G₀W₀@r2SCAN (with r2SCAN's spin-orbit coupling added) predicts that cubic Zn₂Si₃O₈ (P4₃32) has a smallest direct bandgap in single-shot GW (G₀W₀) with spin–orbit effects of 7.38 eV and a computed difference between the direct and fundamental band gaps (G0W0+SOC) of 0.10 eV.